{"formula": "NiSe", "sg": "Fm-3m", "case": "at 3 GPa", "xc": "SevenNet-0 (machine-learned potential)", "compression modulus [GPa]": 112}
{"formula": "Ge3 Si1 Sn2", "sg": "P3m1", "case": "+1% biaxial strain in the (0001) plane", "xc": "r2SCAN+rVV10", "near-Fermi-level density of states (DOS, window half-width ≈ 0.2 eV) [states/eV per atom]": 0.034}